r²SCAN run on Cs2GeSi in C2/c finished: ΔE_f = -0.2 eV per atom
GGA-PBEsol run on hexagonal niobium nitride(11-20) slab in P-62m finished: specific surface energy = 2.9 J m-2
HSEsol run on orthorhombic Cs2RbNbSe4 in Cmc21 finished: ΔE_f = -1.2 eV per atom
r²SCAN run on rhombohedral Ti3W4C5 in R-3m finished: shear modulus G = 159.3 GPa, E = 407 GPa
r²SCAN run on trigonal Fr3(TeO3)I(10-10) slab in P3 (remark: perhaps lowered by a distortion) finished: specific surface energy = 0.2 J m-2
r²SCAN run on triclinic Cu2MoO3 in P1 finished: ΔE_f = -1.3 eV per atom
r2SCAN+U run on orthorhombic Ga2GeO5 in Pnnm finished: magnetic moment per atom = 0.0 Bohr magnetons per atom
GGA-PBEsol run on orthorhombic SrLa3Ni2N4 in Amm2 finished: ρ = 6.75 g/cm^3, signed distance to the hull of all other phases (positive above) = 30 meV per atom, density of states at the Fermi energy = 0.65 per eV per atom
r²SCAN run on orthorhombic disilicon dinitride oxide in Cmc21 finished: bulk modulus B = 136 GPa
r²SCAN run on orthorhombic Ga2RuO6 in Pna21 finished: largest atomic magnetic moment = 0.84 μ_B, magnetic polarization J = 0.00 T, energy of the lowest non-ferromagnetic order relative to the ferromagnetic state = -7 meV per magnetic atom
r²SCAN run on rhombohedral Nb8V3N12 in R-3m finished: magnetic moment per atom = 0.1 Bohr magnetons per atom
G0W0 with the Wannier-Mott model (from r2SCAN) run on MgCd3Te4 in P-43m (remark: with the binding by the Wannier-Mott model) finished: theoretical optical gap E_opt from G_0W_0 plus the Bethe-Salpeter equation = 2.29 eV, lowest G₀W₀-BSE excitation energy at Q = 0 = 2.29 eV
r²SCAN run on CuFe5N4 in P1 finished: magnetic moment per atom = 0.0 Bohr magnetons per atom
r2SCAN+rVV10 run on trigonal Cr2CuAs2 in P3m1 finished: atomic volume = 16 Å^3/atom
r2SCAN+rVV10 run on monoclinic Fe3PS6 in Cm finished: theoretical energy gap = 0.5 eV
r²SCAN run on monoclinic Zr4RhSi4 in C2/m finished: ρ = 6.25 g/cm^3, cohesion energy = 6.25 eV per atom, density of states at the Fermi energy = 0.309 per eV per atom